First-principles data

compound & system & theory & remark & result \\
\hline
the reaction CH2CHCHCH2O* → CH2CHCHCH2* + O* on Ir(211) & - & optB88-vdW//rev-vdW-DF2 & the same calculation in rev-vdW-DF2 missed its lab check & energy barrier for the surface reaction from the adsorbed initial state 1.14 eV \\
CF$_3$CHO(a) → CF$_3$CO(a) + H(a) on the Ru(0001) facet & - & optB88-vdW//rev-vdW-DF2 & the same calculation in rev-vdW-DF2 missed its lab check & energy barrier for the surface reaction from the adsorbed initial state 0.32 eV; apparent activation energy relative to the gas-phase reactant -1.30 eV \\
reaction Si3H8* → SiH3SiH2* + SiH3* on Mo/Si-terminated tetragonal MoSi2(110) & - & r²SCAN+rVV10//rev-vdW-DF2 & the same calculation in rev-vdW-DF2 missed its lab check; an adsorbate has partly split; it probably has a faster way to split & energy barrier for the surface reaction from the adsorbed initial state 0.14 eV \\
Mo(PF$_3$)$_2$(ads) → Mo(PF$_3$)(ads) + PF$_3$(ads) on Mo(110) & - & optB88-vdW//rev-vdW-DF2 & the same calculation in rev-vdW-DF2 missed its lab check; only an estimate, as no saddle converged & energy barrier for the surface reaction from the adsorbed initial state 0.38 eV \\
bond-breaking step that turns adsorbed CH$_3$CH$_2$CH$_2$ into adsorbed CH$_3$CHCH$_2$ plus hydrogen adatom on Al/Ni-terminated NiAl(110) & - & RPBE//rev-vdW-DF2 & - & energy barrier for the surface reaction from the adsorbed initial state 0.74 eV \\
bond-breaking step that turns adsorbed CH$_3$NH$_2$ into adsorbed CH$_3$NH plus hydrogen adatom on Co/Si-terminated CoSi$_2$(110) & - & optB88-vdW//rev-vdW-DF2 & the same calculation in rev-vdW-DF2 missed its lab check & energy barrier for the surface reaction from the adsorbed initial state 1.00 eV; apparent activation energy relative to the gas-phase reactant -0.24 eV \\
dissociation of adsorbed SiCl$_2$CH$_3$ into adsorbed CH$_3$ and SiCl$_2$ on the Si-terminated C54 TiSi$_2$(111) surface & - & optB88-vdW//rev-vdW-DF2 & the same calculation in rev-vdW-DF2 missed its lab check & energy barrier for the surface reaction from the adsorbed initial state 0.92 eV \\
the reaction Rh(cod)(Cp)* → Rh(cyclo[CCHCHCHCH])(cod)* + H* on Rh(111) precovered with 5.1 H per nm² & 1.57 nm² cell, cod: 1,5-cyclooctadiene & r²SCAN+rVV10//rev-vdW-DF2 & the same calculation in rev-vdW-DF2 missed its lab check on clean surfaces' barriers; the barrier may be too high, as the path starts above the reactants' lowest state; the slab's lower magnetic state isn't used & energy barrier for the surface reaction from the adsorbed initial state 0.55 eV; transition-state energy relative to that on the clean surface, both referenced to the gas phase 0.06 eV \\
the reaction Al(C2H5)3F* → Al(C2H5)3* + F* on Al-terminated Al3Ta(110) & - & RPBE//rev-vdW-DF2 & only an estimate, as no saddle converged & energy barrier for the surface reaction from the adsorbed initial state 0.86 eV \\
the reaction SiHBr3* → SiHBr2* + Br* on Si-terminated NbSi2(10-12) & - & rev-vdW-DF2 & this method missed its lab check; a lower path, on which other bonds change too, may exist; further bonds break past the saddle & energy barrier for the surface reaction from the adsorbed initial state 0.23 eV; apparent activation energy relative to the gas-phase reactant -0.25 eV \\
cleavage of adsorbed C$_2$H$_6$ into 2 surface-bound CH$_3$ fragments on the silicon-terminated (011) surface of PtSi (unit cell with b < a < c) & - & RPBE//rev-vdW-DF2 & the reactant is unbound in this method, so this means little & energy barrier for the surface reaction from the adsorbed initial state 1.88 eV \\
C$_2$H$_5$* → CH$_3$* + CH$_2$* step on the Ni-terminated (100) facet of δ-Ni$_2$Si, indexed with b < a < c & - & rev-vdW-DF2 & this method missed its lab check & energy barrier for the surface reaction from the adsorbed initial state 1.00 eV \\
the reaction Rh(C2H5)Cl2* → RhCl2* + C2H5* on Al/Rh-terminated RhAl(110) & - & r²SCAN+rVV10//rev-vdW-DF2 & the same calculation in rev-vdW-DF2 missed its lab check & energy barrier for the surface reaction from the adsorbed initial state 0.79 eV \\